First-principles data

Mg2SiTe4 (I-42m)
functional: PET-MAD-S 1.6 (machine-learned potential)
remark: without LO-TO splitting
maximum zone-center phonon frequency (no LO-TO splitting): 362 cm-1

InAl4N2P3 (R3m)
functional: DFT (PBEsol)
remark: without LO-TO splitting
maximum zone-center phonon frequency (no LO-TO splitting): 702 cm-1

tetragonal Ca2 K1 P2 Rb1 (P4mm), on the lattice of RbKCa2As2
functional: PET-OMat-S (machine-learned potential)
remark: without LO-TO splitting
maximum zone-center phonon frequency (no LO-TO splitting): 224 cm-1

triclinic As1 S1 Sc1 Se3 (P1)
functional: r2SCAN meta-GGA
remark: without LO-TO splitting
maximum zone-center phonon frequency (no LO-TO splitting): 427 cm-1